Relaxed structures from a DFT study of an O vacancy holding one H in amorphous In-Al oxide (In:Al = 2:1)

They can include metastable forms and reference structures, such as a clean host or a free molecule. Learned potentials proposed many of the starting structures, and made any amorphous part.

A periodic cell (Al20HIn40O89, charge +1), relaxed in r2SCAN:
150
Lattice="12.4319 0 0 0 12.4319 0 0 0 12.4319" pbc="T T T"
O 6.773 0.289 0.074
Al 5.952 1.922 0.211
O 6.975 3.332 0.228
O 7.512 7.213 0.18
In 10.299 10.094 0.174
In 9.562 6.724 0.374
In 6.47 5.391 0.465
In 10.945 0.805 0.657
O 4.193 7.161 0.676
In 9.084 3.463 0.799
O 1.459 10.384 0.756
Al 2.65 11.681 0.934
In 4.568 9.193 1.045
O 11.333 2.839 1.076
Al 7.37 9.006 1.222
O 9.088 8.817 1.361
O 4.688 2.07 1.488
O 4.189 11.136 1.547
O 9.4 11.958 1.476
Al 7.664 12.2 1.517
In 2.503 2.686 1.617
O 8.297 5.211 1.749
O 5.089 5.074 1.931
O 2.32 0.589 1.973
In 0.286 6.386 2.009
O 10.688 6.643 2.163
Al 0.59 9.904 2.189
O 11.279 9.999 2.18
O 7.158 10.632 2.15
O 6.24 8.153 2.255
Al 4.243 6.593 2.434
In 4.91 0.242 2.711
O 11.66 0.565 2.675
O 6.975 0.951 2.653
O 0.866 8.272 2.695
O 2.518 6.208 2.831
O 9.41 3.166 3.023
O 3.781 8.396 3.079
Al 0.953 0.458 3.196
O 1.083 2.263 3.224
O 0.259 4.729 3.206
In 10.174 8.331 3.182
In 11.54 2.941 3.289
In 5.163 3.477 3.341
O 1.24 11.093 3.262
O 3.091 3.764 3.358
In 10.314 11.552 3.423
Al 8.469 4.894 3.516
Al 2.188 7.805 3.797
Al 6.587 7.562 3.851
O 8.168 6.785 3.996
O 7.068 3.83 4.059
Al 1.803 5.007 4.062
O 5.22 6.473 4.139
In 8.104 1.934 4.211
O 4.518 1.522 4.297
O 9.222 9.826 4.328
In 7.333 10.782 4.331
O 5.29 11.339 4.342
O 8.722 12.412 4.614
In 2.535 2.26 4.94
O 1.207 0.552 5.035
O 1.439 6.6 4.958
O 6.429 8.899 5.015
O 9.452 4.905 5.079
O 2.301 9.03 5.087
In 4.311 9.576 5.067
O 11.54 11.177 5.134
O 10.949 7.943 5.163
O 11.076 2.171 5.285
In 1.474 10.878 5.328
O 1.815 4.088 5.61
O 4.662 3.699 5.824
In 9.248 6.81 5.913
In 5.351 5.552 5.96
In 4.932 0.2 6.062
In 11.801 0.482 6.325
In 10.342 9.879 6.251
O 3.381 11.301 6.338
O 8.306 2.095 6.404
In 9.883 3.442 6.417
In 0.177 7.275 6.469
O 6.909 11.2 6.608
O 3.287 1.576 6.783
O 6.904 6.692 6.782
Al 2.271 4.865 7.096
O 3.586 6.143 7.069
O 4.623 8.857 7.127
O 8.872 8.589 7.187
In 6.78 9.072 7.207
O 0.716 11.226 7.245
In 8.224 0.223 7.296
Al 4.454 2.854 7.389
O 10.728 6.277 7.412
O 5.697 1.438 7.576
H 7.26 6.173 7.553
O 10.128 11.74 7.606
O 0.832 5.581 7.72
Al 3.341 7.782 7.715
O 1.693 8.347 7.689
O 11.65 8.944 7.691
In 2.22 0.154 7.957
O 0.358 1.38 7.953
O 10.936 3.687 8.156
O 3.063 3.812 8.272
Al 0.819 9.787 8.31
O 5.62 3.867 8.461
Al 11.773 5.238 8.547
In 10.276 7.845 8.869
Al 11.824 2.384 8.973
O 2.46 10.579 9.116
O 6.489 9.391 9.317
In 6.379 2.131 9.421
In 8.117 5.139 9.368
In 4.625 5.42 9.37
O 3.987 7.525 9.385
O 7.923 0.526 9.536
O 2.916 1.329 9.57
In 4.391 9.81 9.571
O 10.645 1.323 9.738
O 12.368 10.31 9.778
In 10.74 11.581 9.791
O 8.158 3.114 9.926
O 11.637 6.409 9.857
O 0.222 3.604 9.97
O 8.813 7.174 10.082
O 5.14 11.735 10.05
In 2.347 3.275 10.263
Al 9.058 1.707 10.399
O 6.297 5.854 10.629
Al 3.965 0.467 10.678
In 6.994 7.922 10.732
O 3.188 5.15 10.799
O 9.112 10.632 10.827
In 7.077 11.289 10.829
O 1.267 8.158 10.958
O 5.058 1.853 11.088
In 1.594 10.28 11.105
Al 12.279 7.226 11.262
In 3.023 7.185 11.386
O 3.641 9.328 11.506
O 2.788 12.138 11.707
O 10.1 4.839 11.943
O 10.97 8.166 11.928
O 11.509 11.698 11.869
In 12.126 4.073 12.014
O 9.287 1.678 12.11
O 6.53 9.589 12.154
O 1.634 3.088 12.259
O 0.455 5.998 12.414

A periodic cell (Al20HIn40O89, charge +1), relaxed in HSE06:
150
Lattice="12.4319 0 0 0 12.4319 0 0 0 12.4319" pbc="T T T"
O 6.794 0.265 0.087
Al 5.979 1.902 0.227
O 7.56 7.199 0.18
In 10.291 10.084 0.17
O 6.99 3.321 0.268
In 9.589 6.712 0.423
In 6.512 5.384 0.463
In 10.926 0.795 0.669
O 4.156 7.192 0.671
O 1.459 10.405 0.741
In 9.1 3.458 0.817
Al 2.654 11.692 0.924
In 4.571 9.202 1.038
O 11.345 2.816 1.083
Al 7.378 8.989 1.234
O 9.096 8.83 1.38
O 4.694 2.065 1.488
O 9.396 11.953 1.491
Al 7.664 12.175 1.54
In 2.497 2.68 1.618
O 4.185 11.143 1.557
O 8.316 5.199 1.77
O 5.107 5.104 1.899
O 2.301 0.598 1.952
In 0.303 6.404 2.011
O 10.716 6.683 2.193
O 6.242 8.12 2.244
Al 0.604 9.921 2.179
O 11.294 10.014 2.177
O 7.153 10.611 2.174
Al 4.253 6.617 2.417
O 6.959 0.946 2.64
In 4.918 0.236 2.722
O 11.662 0.567 2.677
O 0.889 8.289 2.673
O 2.531 6.225 2.828
O 9.421 3.154 3.039
O 3.799 8.411 3.072
Al 0.954 0.465 3.193
O 1.09 2.268 3.228
O 0.273 4.733 3.182
In 10.219 8.376 3.183
In 11.552 2.944 3.291
In 5.163 3.48 3.267
O 3.101 3.774 3.335
O 1.243 11.104 3.263
In 10.325 11.559 3.429
Al 8.444 4.873 3.535
Al 2.207 7.826 3.785
Al 6.572 7.552 3.855
O 7.049 3.782 4.024
Al 1.809 5.029 4.045
O 8.135 6.752 4.023
O 5.206 6.463 4.126
In 8.101 1.918 4.196
O 4.489 1.532 4.279
O 9.241 9.828 4.337
In 7.348 10.769 4.355
O 5.319 11.371 4.375
O 8.718 12.408 4.553
In 2.533 2.286 4.934
O 1.426 6.627 4.933
O 1.216 0.561 5.027
O 6.411 8.9 5.005
O 9.409 4.88 5.106
O 2.327 9.055 5.071
In 4.324 9.605 5.09
O 10.963 7.953 5.164
O 11.531 11.191 5.15
O 11.103 2.186 5.296
In 1.496 10.896 5.322
O 1.824 4.115 5.589
O 4.644 3.704 5.871
In 5.284 5.566 5.946
In 9.269 6.807 5.878
In 4.895 0.256 6.043
In 11.826 0.492 6.315
In 10.343 9.882 6.261
O 3.394 11.321 6.324
O 8.334 2.036 6.394
In 9.875 3.415 6.422
In 0.186 7.287 6.459
O 6.989 11.148 6.615
O 3.252 1.586 6.784
O 6.803 6.714 6.785
Al 2.261 4.873 7.09
O 3.553 6.16 7.058
O 8.87 8.554 7.147
O 4.615 8.87 7.139
In 6.782 9.045 7.212
O 0.742 11.231 7.232
In 8.241 0.192 7.326
Al 4.412 2.861 7.423
O 10.737 6.282 7.382
H 7.214 6.179 7.501
O 5.661 1.439 7.58
O 10.132 11.719 7.623
O 0.818 5.588 7.698
Al 3.329 7.792 7.716
O 1.681 8.36 7.676
O 11.639 8.953 7.707
In 2.218 0.161 7.975
O 0.342 1.361 7.969
O 10.948 3.687 8.146
O 3.014 3.814 8.275
Al 0.819 9.802 8.307
O 5.556 3.842 8.528
Al 11.759 5.252 8.517
In 10.262 7.819 8.832
Al 11.812 2.378 8.98
O 2.482 10.577 9.11
In 8.085 5.118 9.285
O 6.48 9.35 9.32
In 6.373 2.116 9.418
In 4.631 5.433 9.412
O 3.966 7.515 9.382
O 7.915 0.523 9.535
O 2.945 1.337 9.575
In 4.404 9.8 9.57
O 10.623 1.317 9.726
O 11.634 6.408 9.838
O 12.399 10.362 9.775
In 10.74 11.583 9.802
O 8.136 3.108 9.933
O 0.214 3.56 10.005
O 8.797 7.164 10.019
O 5.158 11.712 10.065
In 2.332 3.28 10.264
Al 9.045 1.71 10.402
Al 3.989 0.458 10.679
O 6.292 5.867 10.654
In 7.028 7.91 10.74
O 3.166 5.16 10.793
O 9.107 10.638 10.829
In 7.083 11.283 10.852
O 1.251 8.155 10.978
O 5.097 1.82 11.101
In 1.619 10.27 11.095
Al 12.26 7.217 11.258
In 3.009 7.191 11.382
O 3.642 9.329 11.494
O 2.805 12.133 11.697
O 10.951 8.154 11.928
O 11.469 11.697 11.879
In 12.136 4.063 12.037
O 10.132 4.841 12.008
O 9.299 1.693 12.108
O 6.54 9.568 12.165
O 1.654 3.113 12.269
O 0.43 5.998 12.422

A periodic cell (Al20HIn40O89, charge +1), relaxed in r2SCAN:
150
Lattice="12.4319 0 0 0 12.4319 0 0 0 12.4319" pbc="T T T"
O 6.795 0.274 0.051
In 10.294 10.045 0.125
Al 5.963 1.896 0.207
O 7.027 3.285 0.194
In 9.543 6.647 0.353
In 11.008 0.746 0.648
In 6.52 5.269 0.667
O 4.226 7.069 0.661
In 9.158 3.423 0.807
O 1.464 10.391 0.781
Al 2.698 11.648 0.957
O 11.388 2.761 1.087
In 4.561 9.117 1.053
O 9.02 8.74 1.261
Al 7.371 9.227 1.288
O 9.427 11.915 1.441
O 4.691 1.997 1.45
Al 7.713 12.276 1.501
In 2.591 2.642 1.648
O 4.236 11.086 1.564
O 8.346 5.175 1.788
O 2.381 0.534 2.04
O 5.039 4.953 1.987
In 0.29 6.363 2.003
O 10.699 6.64 2.114
O 11.257 9.93 2.124
O 6.334 8.135 2.157
Al 0.573 9.876 2.189
O 7.161 10.74 2.191
Al 4.221 6.511 2.418
O 7.021 1.014 2.633
In 4.942 0.253 2.705
O 11.672 0.524 2.677
O 0.892 8.246 2.673
O 2.507 6.168 2.817
O 9.454 3.151 3.017
O 3.825 8.322 3.039
Al 0.962 0.423 3.201
O 1.091 2.231 3.209
O 0.251 4.722 3.225
In 10.105 8.275 3.152
In 11.559 2.922 3.321
O 1.192 11.056 3.288
O 3.09 3.739 3.407
In 10.323 11.513 3.391
Al 8.54 4.885 3.544
In 5.167 3.527 3.59
Al 6.616 7.565 3.788
Al 2.213 7.786 3.771
O 8.21 6.812 3.95
O 7.143 3.84 4.095
Al 1.801 4.987 4.067
O 5.28 6.434 4.095
In 8.158 1.937 4.225
O 9.209 9.829 4.244
O 4.546 1.534 4.32
O 5.282 11.356 4.341
In 7.34 10.81 4.387
O 8.751 12.409 4.614
In 2.501 2.231 4.941
O 6.436 8.907 4.935
O 1.197 0.538 5.042
O 1.487 6.596 4.964
O 2.349 9.054 5.012
In 4.345 9.571 5.024
O 9.541 4.951 5.056
O 10.93 7.949 5.118
O 11.53 11.197 5.125
O 11.037 2.219 5.327
In 1.468 10.864 5.351
O 1.802 4.07 5.615
O 4.749 3.821 5.828
In 9.185 6.842 5.926
In 5.458 5.698 6.02
In 4.933 0.183 6.076
In 10.332 9.895 6.193
In 11.771 0.509 6.321
O 8.308 2.088 6.418
In 0.143 7.287 6.402
O 3.36 11.32 6.383
In 9.821 3.517 6.482
O 6.895 11.186 6.594
O 3.314 1.618 6.772
O 7.021 6.743 6.839
O 4.633 8.815 7.031
Al 2.251 4.883 7.073
O 3.591 6.164 7.094
O 8.886 8.687 7.113
In 6.781 8.994 7.21
In 8.207 0.213 7.28
O 0.7 11.259 7.253
Al 4.499 2.882 7.35
O 10.734 6.334 7.378
O 5.73 1.435 7.544
O 1.658 8.403 7.57
O 11.66 8.988 7.619
O 10.122 11.766 7.597
O 0.824 5.611 7.699
Al 3.296 7.846 7.66
In 2.223 0.181 7.945
O 0.368 1.39 7.939
O 10.98 3.7 8.194
O 3.072 3.841 8.245
Al 0.812 9.806 8.287
O 5.611 3.83 8.483
Al 11.737 5.296 8.489
In 7.832 5.565 8.587
In 10.373 7.942 8.868
Al 11.856 2.379 8.994
O 2.407 10.583 9.15
H 8.672 3.571 9.216
In 4.464 5.47 9.186
O 6.453 9.48 9.304
In 6.368 2.132 9.412
O 3.79 7.66 9.36
O 7.889 0.53 9.551
O 2.927 1.331 9.569
In 4.342 9.804 9.621
O 10.663 1.292 9.733
O 8.701 7.26 9.67
In 10.754 11.552 9.741
O 6.241 6.186 9.843
O 11.655 6.42 9.83
O 12.314 10.211 9.766
O 8.262 3.073 9.954
O 0.286 3.492 10.051
O 5.105 11.732 10.072
In 2.395 3.268 10.284
Al 9.091 1.586 10.441
Al 3.954 0.472 10.698
In 7.014 7.944 10.656
O 3.201 5.17 10.765
O 9.118 10.655 10.801
In 7.055 11.257 10.788
O 1.232 8.177 11.048
O 5.075 1.853 11.079
In 1.532 10.295 11.13
Al 12.263 7.196 11.266
In 3.003 7.185 11.387
O 3.629 9.32 11.568
O 2.781 12.15 11.736
O 10.873 8.111 11.815
O 11.551 11.644 11.838
O 10.218 4.785 12.024
O 9.303 1.613 12.142
In 12.212 4.021 12.061
O 6.596 9.545 12.147
O 1.737 3.102 12.306
O 7.527 6.817 12.287
O 0.481 5.986 12.41

A periodic cell (Al20HIn40O89, charge +1), relaxed in HSE06:
150
Lattice="12.4319 0 0 0 12.4319 0 0 0 12.4319" pbc="T T T"
O 6.816 0.243 0.045
In 10.284 10.033 0.122
Al 5.983 1.865 0.208
O 7.036 3.262 0.247
In 9.552 6.636 0.368
O 4.2 7.078 0.65
In 10.984 0.736 0.66
In 6.555 5.237 0.721
In 9.171 3.411 0.817
O 1.455 10.407 0.768
Al 2.697 11.653 0.952
O 11.387 2.745 1.09
In 4.547 9.115 1.065
O 9.013 8.733 1.257
Al 7.364 9.21 1.292
O 4.665 1.936 1.396
O 9.418 11.902 1.452
Al 7.707 12.246 1.509
In 2.604 2.626 1.642
O 4.219 11.082 1.591
O 8.373 5.161 1.813
O 2.344 0.537 2.019
O 5.045 4.966 2.002
In 0.292 6.376 2.008
O 10.711 6.673 2.115
O 6.334 8.102 2.147
O 11.255 9.925 2.121
Al 0.572 9.884 2.176
O 7.153 10.715 2.201
Al 4.216 6.523 2.401
O 7.006 0.997 2.616
In 4.947 0.263 2.704
O 11.658 0.524 2.676
O 0.911 8.256 2.655
O 2.506 6.175 2.815
O 9.463 3.136 3.031
O 3.841 8.309 3.022
Al 0.945 0.427 3.19
O 1.084 2.236 3.204
O 0.244 4.737 3.229
In 10.11 8.29 3.152
In 11.562 2.928 3.327
O 1.171 11.062 3.284
O 3.078 3.743 3.392
In 10.33 11.507 3.392
Al 8.53 4.864 3.565
In 5.142 3.59 3.658
Al 6.602 7.56 3.791
Al 2.232 7.805 3.759
O 8.194 6.802 3.963
O 7.139 3.799 4.073
Al 1.797 5.009 4.059
O 5.278 6.421 4.11
In 8.152 1.918 4.202
O 9.221 9.826 4.247
O 4.517 1.564 4.299
In 7.352 10.8 4.396
O 5.309 11.396 4.364
O 8.747 12.403 4.562
In 2.468 2.248 4.928
O 6.418 8.915 4.922
O 1.196 0.543 5.027
O 1.491 6.626 4.955
O 2.387 9.09 4.98
O 9.509 4.935 5.083
O 10.935 7.953 5.119
In 4.363 9.618 5.071
O 11.52 11.208 5.138
O 11.064 2.231 5.343
In 1.486 10.882 5.335
O 1.819 4.098 5.604
O 4.757 3.869 5.856
In 9.187 6.843 5.91
In 4.902 0.246 6.043
In 5.429 5.761 6.052
In 10.347 9.889 6.196
In 11.784 0.512 6.318
O 8.335 2.037 6.4
In 0.149 7.3 6.396
O 3.379 11.344 6.363
In 9.811 3.493 6.49
O 6.966 11.147 6.599
O 3.281 1.642 6.759
O 7.021 6.767 6.828
O 4.645 8.809 7.042
Al 2.245 4.9 7.073
O 3.584 6.179 7.124
O 8.901 8.677 7.093
In 6.801 8.995 7.226
O 0.737 11.263 7.234
In 8.242 0.181 7.288
Al 4.467 2.901 7.359
O 10.739 6.345 7.359
O 5.697 1.45 7.519
O 1.661 8.421 7.548
O 11.665 8.996 7.639
O 10.144 11.755 7.606
O 0.813 5.626 7.682
Al 3.295 7.865 7.68
In 2.227 0.192 7.954
O 0.359 1.371 7.951
O 11 3.701 8.178
O 3.039 3.85 8.246
Al 0.828 9.824 8.283
O 5.562 3.809 8.519
Al 11.727 5.307 8.466
In 7.842 5.581 8.566
In 10.369 7.924 8.839
Al 11.849 2.374 8.995
O 2.439 10.578 9.142
In 4.458 5.467 9.2
H 8.627 3.588 9.261
O 6.455 9.464 9.317
In 6.361 2.111 9.383
O 3.772 7.677 9.376
O 7.886 0.518 9.529
O 2.95 1.335 9.574
O 8.698 7.282 9.648
In 4.359 9.798 9.645
O 10.646 1.287 9.719
O 6.232 6.229 9.768
O 11.651 6.42 9.817
O 12.359 10.272 9.762
In 10.762 11.556 9.756
O 8.226 3.045 9.963
O 0.279 3.45 10.08
O 5.121 11.715 10.082
In 2.381 3.268 10.289
Al 9.078 1.574 10.436
Al 3.977 0.466 10.7
In 7.025 7.922 10.666
O 3.182 5.176 10.75
O 9.121 10.659 10.796
In 7.066 11.242 10.789
O 5.12 1.827 11.066
O 1.222 8.165 11.063
In 1.565 10.277 11.123
Al 12.248 7.185 11.266
In 2.992 7.185 11.385
O 3.624 9.321 11.578
O 2.801 12.14 11.729
O 10.862 8.101 11.816
O 11.508 11.643 11.851
O 9.312 1.618 12.133
In 12.214 4.008 12.077
O 10.227 4.778 12.057
O 6.603 9.515 12.145
O 1.752 3.127 12.317
O 7.543 6.743 12.258
O 0.451 5.979 12.421

A periodic cell (Al20HIn40O89, charge +1), relaxed in r2SCAN:
150
Lattice="12.4319 0 0 0 12.4319 0 0 0 12.4319" pbc="T T T"
O 7.556 7.193 0.047
O 6.76 0.314 0.101
O 6.958 3.389 0.149
Al 5.957 1.95 0.183
In 10.258 10.055 0.237
In 6.439 5.45 0.393
In 9.568 6.696 0.476
In 10.884 0.799 0.634
O 4.232 7.162 0.671
In 9.058 3.491 0.755
O 1.393 10.486 0.775
Al 2.664 11.697 0.932
O 11.338 2.82 1.044
In 4.579 9.199 1.041
Al 7.352 8.988 1.224
O 9.059 8.757 1.421
O 4.705 2.102 1.468
O 4.202 11.138 1.536
O 9.367 11.988 1.532
Al 7.63 12.191 1.535
In 2.46 2.683 1.597
O 8.284 5.267 1.726
O 5.152 5.11 1.927
O 2.416 0.576 2.047
In 0.325 6.447 2.008
O 10.724 6.653 2.234
Al 0.581 9.927 2.211
O 11.264 9.947 2.22
O 7.138 10.608 2.151
O 6.29 8.045 2.256
Al 4.354 6.633 2.48
O 11.694 0.508 2.612
O 0.982 8.301 2.648
In 4.846 0.254 2.726
O 6.95 0.937 2.686
O 9.333 3.173 2.924
O 2.632 6.238 2.878
O 0.363 4.742 3.106
O 3.889 8.4 3.122
Al 0.964 0.455 3.195
O 1.08 2.255 3.184
In 11.558 3.022 3.189
In 5.156 3.462 3.223
O 3.102 3.755 3.316
In 10.128 8.306 3.275
O 1.218 11.088 3.317
Al 8.529 4.92 3.475
In 10.35 11.56 3.465
Al 2.257 7.82 3.81
Al 6.62 7.572 3.905
Al 1.863 5.042 4.043
O 8.196 6.776 4.05
O 7.035 3.95 4.096
In 8.091 1.956 4.159
O 4.573 1.574 4.3
O 5.339 6.424 4.263
O 9.221 9.866 4.349
In 7.333 10.82 4.324
O 5.281 11.357 4.342
O 8.741 0.017 4.678
In 2.563 2.294 4.925
O 1.424 6.631 4.94
O 1.244 0.571 5.022
O 9.584 4.858 4.963
O 11.14 2.254 5.077
O 6.489 8.928 5.051
O 2.359 9.056 5.083
In 4.36 9.586 5.099
O 10.924 7.925 5.229
O 11.482 11.235 5.236
In 1.488 10.882 5.376
O 1.851 4.128 5.584
In 6.054 5.121 5.768
O 4.619 3.761 5.89
In 9.229 6.678 5.987
In 4.959 0.231 6.088
In 11.881 0.635 6.253
O 8.168 2.225 6.279
In 9.932 3.364 6.323
In 10.319 9.821 6.313
O 3.4 11.327 6.377
In 0.181 7.253 6.498
O 6.893 11.362 6.574
O 3.277 1.597 6.763
O 7.522 5.756 7.044
In 8.482 0.261 7.073
Al 2.334 4.921 7.062
O 8.775 8.491 7.148
O 4.704 8.902 7.143
H 10.288 1.111 7.17
O 3.604 6.187 7.24
In 6.831 9.316 7.257
O 0.697 11.241 7.262
Al 4.432 2.877 7.409
O 10.724 6.184 7.432
O 5.625 1.502 7.621
O 0.843 5.555 7.707
Al 3.367 7.865 7.716
O 1.704 8.41 7.661
O 11.638 8.864 7.745
O 0.469 1.447 7.932
O 9.733 11.202 7.88
In 2.234 0.166 7.968
O 10.928 3.639 8.093
O 3.085 3.829 8.273
Al 0.783 9.802 8.329
O 5.694 3.953 8.528
Al 11.801 5.159 8.564
In 10.225 7.73 8.845
Al 11.814 2.343 8.925
In 7.609 5.122 9.082
In 4.431 5.515 9.206
O 2.429 10.626 9.161
In 6.402 2.097 9.411
O 3.941 7.7 9.434
O 6.493 9.501 9.359
O 7.929 0.592 9.61
O 2.92 1.378 9.569
O 10.678 1.279 9.745
O 8.229 3.226 9.664
O 8.556 6.926 9.679
In 4.349 9.857 9.665
O 12.324 10.337 9.782
In 10.595 11.489 9.823
O 0.168 3.64 9.921
O 11.619 6.378 9.85
O 5.117 11.773 10.091
In 2.306 3.311 10.23
Al 9.089 1.81 10.307
O 6.134 5.941 10.49
Al 3.946 0.521 10.691
O 3.082 5.233 10.729
In 6.993 7.942 10.654
In 7.064 11.331 10.837
O 1.202 8.203 11.017
O 9.013 10.539 10.952
O 5.069 1.887 11.074
In 1.51 10.338 11.126
Al 12.225 7.233 11.248
In 2.986 7.241 11.407
O 3.55 9.396 11.588
O 2.762 12.221 11.729
O 10.832 8.131 11.834
O 11.415 11.655 11.882
O 9.271 1.756 12.032
In 12.125 4.095 12.002
O 10.137 4.866 11.999
O 1.621 3.106 12.229
O 6.471 9.554 12.179
O 0.423 6.031 12.418

A periodic cell (Al20HIn40O89, charge +1), relaxed in HSE06:
150
Lattice="12.4319 0 0 0 12.4319 0 0 0 12.4319" pbc="T T T"
O 7.578 7.158 0.026
O 6.763 0.304 0.126
Al 5.968 1.94 0.188
O 6.967 3.382 0.184
In 10.256 10.041 0.226
In 6.479 5.436 0.413
In 9.582 6.696 0.493
In 10.869 0.794 0.65
O 4.192 7.185 0.673
In 9.074 3.494 0.773
O 1.378 10.502 0.766
Al 2.663 11.695 0.927
In 4.577 9.201 1.035
O 11.355 2.807 1.054
Al 7.351 8.998 1.234
O 9.056 8.762 1.416
O 4.708 2.096 1.468
In 2.453 2.672 1.596
O 4.19 11.133 1.552
O 9.361 12.005 1.565
Al 7.629 12.19 1.558
O 8.3 5.261 1.742
O 5.154 5.128 1.907
O 2.408 0.575 2.036
In 0.327 6.458 2.014
O 10.737 6.69 2.24
O 6.297 8.033 2.245
Al 0.581 9.934 2.208
O 11.264 9.946 2.218
O 7.138 10.606 2.164
Al 4.35 6.645 2.466
O 11.697 0.504 2.616
O 0.999 8.308 2.631
In 4.843 0.251 2.731
O 6.936 0.933 2.698
O 9.342 3.171 2.935
O 2.637 6.245 2.885
O 0.364 4.753 3.103
O 3.906 8.397 3.124
Al 0.965 0.457 3.193
O 1.09 2.255 3.182
In 11.577 3.023 3.187
In 5.147 3.466 3.179
O 3.104 3.757 3.296
In 10.133 8.324 3.28
O 1.207 11.09 3.324
Al 8.519 4.913 3.489
In 10.361 11.557 3.47
Al 2.267 7.83 3.804
Al 6.615 7.563 3.899
Al 1.864 5.056 4.038
In 8.085 1.96 4.137
O 7.014 3.934 4.073
O 8.186 6.765 4.061
O 4.558 1.578 4.291
O 5.346 6.411 4.258
O 9.227 9.872 4.348
In 7.332 10.804 4.325
O 5.286 11.365 4.352
O 8.732 0.016 4.654
In 2.572 2.31 4.923
O 1.413 6.652 4.93
O 1.262 0.575 5.014
O 9.556 4.849 4.98
O 6.489 8.925 5.037
O 11.184 2.274 5.079
O 2.384 9.075 5.065
In 4.379 9.583 5.099
O 10.913 7.927 5.238
O 11.456 11.254 5.253
In 1.533 10.9 5.374
O 1.867 4.145 5.573
In 6.054 5.106 5.747
O 4.611 3.773 5.918
In 9.213 6.674 5.989
In 4.949 0.251 6.08
In 11.91 0.643 6.243
O 8.203 2.203 6.242
In 9.952 3.352 6.309
In 10.327 9.811 6.319
O 3.419 11.339 6.385
In 0.18 7.257 6.495
O 6.922 11.345 6.556
O 3.262 1.604 6.764
In 8.543 0.226 6.95
O 7.508 5.727 7.035
Al 2.333 4.925 7.062
O 8.765 8.488 7.136
O 4.712 8.886 7.124
H 10.311 1.116 7.156
O 0.725 11.239 7.243
O 3.588 6.193 7.268
In 6.829 9.321 7.265
Al 4.416 2.881 7.424
O 10.72 6.183 7.42
O 5.61 1.503 7.613
O 1.697 8.42 7.646
O 0.831 5.555 7.688
Al 3.362 7.879 7.72
O 11.631 8.86 7.76
O 9.737 11.207 7.87
In 2.237 0.171 7.982
O 0.456 1.424 7.952
O 10.937 3.637 8.08
O 3.061 3.829 8.278
Al 0.785 9.814 8.326
Al 11.795 5.161 8.549
O 5.664 3.937 8.557
In 10.219 7.707 8.828
Al 11.797 2.335 8.928
In 7.582 5.115 9.071
In 4.419 5.519 9.206
O 2.44 10.623 9.164
In 6.401 2.08 9.398
O 3.923 7.719 9.436
O 6.479 9.474 9.362
O 2.932 1.382 9.58
O 8.547 6.918 9.645
O 7.897 0.6 9.698
O 10.647 1.278 9.738
O 8.212 3.23 9.661
In 4.351 9.854 9.691
O 11.616 6.374 9.841
O 12.337 10.384 9.774
In 10.581 11.496 9.822
O 0.157 3.615 9.938
O 5.122 11.756 10.114
In 2.293 3.315 10.23
Al 9.069 1.818 10.326
O 6.126 5.955 10.46
In 7.007 7.928 10.65
Al 3.957 0.518 10.697
O 3.066 5.244 10.713
O 9.008 10.535 10.949
In 7.068 11.339 10.859
O 1.191 8.197 11.03
O 5.093 1.869 11.078
In 1.516 10.326 11.121
Al 12.217 7.22 11.25
In 2.979 7.244 11.4
O 3.538 9.399 11.594
O 2.77 12.217 11.728
O 10.829 8.12 11.838
O 11.369 11.658 11.89
O 9.29 1.782 12.046
In 12.13 4.086 12.014
O 10.154 4.867 12.04
O 1.635 3.126 12.235
O 6.471 9.535 12.187
O 0.403 6.026 12.431
